Computed values

Crystal & Symmetry & Theory & Result \\
\hline
GaNi$_2$PTi$_2$ & R3m, #160 & revPBE+U & V/N 14 Å3/atom \\
AgAu$_4$In$_2$Sn & Pmm2, #25 & DFT (PBEsol) & crystal density 12.93 g/cm^3; average distance from each atom to its closest neighbor 2.791 angstrom; unit-cell edge length a 3.446 angstrom; b 4.386 angstrom; c lattice constant 10.57 angstrom; Ag-site bond length averaged over the 7 nearest neighbours 2.880 angstrom \\